Within RPBE, S substituting for Si at the coincidence interface of Si-terminated CoSi2(111) with N-terminated wurtzite AlN(000-1) (one solute atom per 1.10 nm², matched at 9:13 surface cells, rotated by 13.9°, AlN strained by 0.7% and 0.7%) (remark: not checked against measurements; an idealized interface, with no sites tried inside the AlN) is found to have an E_seg at the most stable segregation site, relative to a substitutional site in bulk CoSi₂ (negative if bound) of -0.75 eV.

Al substituting for Co at the Σ3 (112)[1-10] symmetric tilt boundary in fluorite CoSi₂ (substituting for Co 1.1 Å from the boundary plane, one solute atom per 1.04 nm²) was studied in r²SCAN (remark: not checked against measurements), where its solute segregation energy, referenced to a substitutional site in bulk CoSi₂ (negative values favour segregation) equals -0.59 eV.

Within GGA-PBEsol, Co-for-Si substitution at the Si-terminated CoSi₂(111)/N-terminated TaN(0001) (WC-type) CSL interface (one antisite atom per 0.86 nm², matched at 7:12 surface cells, rotated by 10.9°, TaN strained by -2.2% and -2.2%) (remark: not checked against measurements; an idealized interface, with no sites tried inside the TaN; a lower structure may exist; the clean interface may be only metastable; the antisite atom relaxes over 1 Å off that site) is found to have an E_seg at the most stable segregation site, relative to a substitutional site in bulk CoSi₂ (negative if bound) of -0.55 eV.

the S atom occupying an interfacial Si site in the CoSi₂(111)/3C-SiC(111) coincidence structure (both slabs Si-terminated) (one solute atom per 1.10 nm², matched at 9:13 surface cells, rotated by 13.9°, SiC strained by 1.5% and 1.5%) was studied in r²SCAN (remark: not checked against measurements; an idealized interface, with no sites tried inside the SiC), where its E_seg at the most stable segregation site, relative to a substitutional site in bulk CoSi₂ (negative if bound) equals -1.26 eV.

Within r²SCAN, Co substituting for Si at the coincidence interface of Si-terminated CoSi2(111) with bcc Ta(110) (substituting on the most open Si site, one antisite atom per 1.22 nm², matched at 5:8 surface cells, rotated by 24.7°, Ta strained by 0.5% and -1.5%) (remark: not checked against measurements; an idealized interface, with no sites tried inside the Ta; the antisite atom relaxes over 1 Å off that site) is found to have a solute segregation energy, referenced to a substitutional site in bulk CoSi₂ (negative values favour segregation) of -0.87 eV.

Cl substituting for Si at the coincidence interface of Si-terminated CoSi2(111) with two sheets of graphene (substituting on the most compressed Si site, one solute atom per 1.10 nm², matched at 3:7 surface cells, rotated by 10.9°, graphene strained by 0.1% and 0.1%) was studied in r²SCAN+rVV10 (remark: not checked against measurements; an idealized interface, with no sites tried inside the graphene), where its solute segregation energy, referenced to a substitutional site in bulk CoSi₂ (negative values favour segregation) equals -0.35 eV.

Al replacing Si at the coincidence-lattice interface between Ru(0001) and Si-terminated CoSi₂(111) (one solute atom per 0.86 nm², matched at 7:13 surface cells, rotated by 5.2°, Ru strained by 2% and 2%) was studied in RPBE (remark: not checked against measurements; an idealized interface, with no sites tried inside the Ru), where its E_seg at the most stable segregation site, relative to a substitutional site in bulk CoSi₂ (negative if bound) equals -0.27 eV.

Ti substituting for Co at the coincidence interface of Si-terminated CoSi2(111) with β-Si3N4(0001) (substituting on the most compressed Co site, one solute atom per 0.49 nm², matched at 4:1 surface cells, rotated by 0°, Si3N4 strained by -1.2% and -1.2%) was studied in r²SCAN (remark: not checked against measurements; an idealized interface, with no sites tried inside the Si3N4; the solute relaxes over 1 Å off that site), where its solute segregation energy, referenced to a substitutional site in bulk CoSi₂ (negative values favour segregation) equals -0.08 eV.

Within r²SCAN, Cl replacing Si at the coincidence-lattice interface between Ti(0001) and Si-terminated CoSi₂(111) (substituting on the most open Si site, one solute atom per 0.86 nm², matched at 7:12 surface cells, rotated by 10.9°, Ti strained by -2.2% and -2.2%) (remark: not checked against measurements; an idealized interface, with no sites tried inside the Ti; the partner has distorted; the host has moments that may be an artifact; the interface was relaxed in a higher electronic state) is found to have a solute segregation energy, referenced to a substitutional site in bulk CoSi₂ (negative values favour segregation) of 0.10 eV.